DFT results

| Crystal | Space group | System | Method | Remark | Result |
|---|---|---|---|---|---|
| Ga2O3 (amorphous) | - | one triplet O2 molecule, at one cell's lowest site, centred 2.37 Å from the nearest atom of the undisturbed glass, closest contact O to O 2.39 Å, at rest | r²SCAN+rVV10 | a learned potential made the glass; the search can miss sites where the gas takes an electron or reacts | highest harmonic normal-mode frequency of the gas species with the glass network fixed 1570 1/cm; 2nd highest harmonic vibrational wavenumber of the guest in the rigid glass 260 1/cm; 3rd highest harmonic frequency of the guest (host atoms fixed) 200 1/cm; 4th highest guest harmonic frequency in the frozen-host approximation 170 1/cm; 5th highest guest harmonic frequency in the frozen-host approximation 160 1/cm; 6th highest guest harmonic frequency in the frozen-host approximation 120 1/cm |
| Si3N4 | P31c | α-Si3N4-type structure, in shear on (11-20) along [0001], other stresses relaxed | r2SCAN meta-GGA | the indices depend on the axes' setting, which may be turned 180° about c from the usual one | bond distance r_Si–N (bond with the largest elongation, shear strain 0%) 1.737 Å; bond distance r_Si–N (bond with the largest elongation, shear strain 1.4%) 1.741 Å; bond distance r_Si–N (bond with the largest elongation, shear strain 3.5%) 1.747 Å; bond distance r_Si–N (bond with the largest elongation, shear strain 7%) 1.758 Å; bond distance r_Si–N (bond with the largest elongation, shear strain 10.5%) 1.771 Å; bond distance r_Si–N (bond with the largest elongation, shear strain 14%) 1.783 Å |